Computed values

Compound, Space group, System, Functional, (0001) out-of-plane strain [%]
ThTlInF6, P-6, biaxially strained by -1.5% in the (0001) plane, r2SCAN, 0.866
HfSeH2, R3m, biaxially strained by -0.75% in the (0001) plane, HSE06, 0.231
Ga2AlP3, P3m1, biaxially strained by -1% in the (0001) plane, r2SCAN, 0.464
MgZnO2, P3m1, -2% biaxial strain in the (0001) plane, r2SCAN, 2.063
AlB3P2As2, P3m1, biaxially strained by -2% in the (0001) plane, r2SCAN, 0.604
As2SSe2, R-3m, biaxially strained by +3% in the (0001) plane, r²SCAN+D3(BJ), -2.748
Ag2ZrCl6, R-3, biaxially strained by -1% in the (0001) plane, r²SCAN+D3(BJ), 1.009
HfZrS2Te2, P-3m1, +1% biaxial strain in the (0001) plane, r²SCAN+rVV10, -0.494
LaYO3, P3m1, biaxially strained by -2.25% in the (0001) plane, r2SCAN, 2.595
rhombohedral LaFeO3, R-3c, -2.4% biaxial strain in the (0001) plane, r2SCAN, 1.281
LaCu2InO4, P-3m1, biaxially strained by -3% in the (0001) plane, HSE06, 2.118
ordered GaSe0.5S0.5, R3m, biaxially strained by -1% in the (0001) plane, r²SCAN+D3(BJ), 0.676
CaMg2Bi2, P-3m1, biaxially strained by +1.5% in the (0001) plane, r2SCAN, -0.869
ZrSn2S5Se, P3m1, biaxially strained by -0.8% in the (0001) plane, r²SCAN+D3(BJ), 0.499
MgSn4Se5, R-3m, +0.5% biaxial strain in the (0001) plane, r2SCAN, -0.481
TiSnTe4, P3m1, biaxially strained by +1.5% in the (0001) plane, r²SCAN+rVV10, -1.875
Ir4Ni, R-3m, biaxially strained by -3% in the (0001) plane, r2SCAN, 1.827
C40 CrSi2, -, biaxially strained by -0.5% in the (0001) plane, r2SCAN, 0.248
InTe, R3m, -1.5% biaxial strain in the (0001) plane, r²SCAN+D3(BJ), 1.105
Ba2SrMn2O8, R-3m, biaxially strained by +1.5% in the (0001) plane, HSE06, -1.037
Al6Si5, R-3c, biaxially strained by -2.4% in the (0001) plane, HSE06, 1.298
GaAl2P3, P3m1, -2.4% biaxial strain in the (0001) plane, r2SCAN, 1.223
hexagonal Mg3BN3, -, biaxially strained by -0.75% in the (0001) plane, HSE06, 0.359
Zr2N2Te, P63/mmc, biaxially strained by -2% in the (0001) plane, r2SCAN, 1.499
RbCrF6, R-3, biaxially strained by -2.4% in the (0001) plane, r2SCAN, 1.034
CaCu4P2, R-3m, biaxially strained by +1% in the (0001) plane, r2SCAN, -0.683
Al2BPAs2, P3m1, biaxially strained by +0.5% in the (0001) plane, r2SCAN, -0.212
HfSn2Te6, P-3m1, -1% biaxial strain in the (0001) plane, r²SCAN+D3(BJ), 0.743
Cd2Sc3InO8, R-3m, -3.6% biaxial strain in the (0001) plane, r2SCAN, 2.971
ordered Cd0.5Zn0.5Se, R3m, biaxially strained by -2% in the (0001) plane, r2SCAN, 1.483
AlBNP, P3m1, -0.75% biaxial strain in the (0001) plane, r2SCAN, 0.210
Hg4Zn2S3Se3, P3m1, biaxially strained by -2.25% in the (0001) plane, r2SCAN, 1.785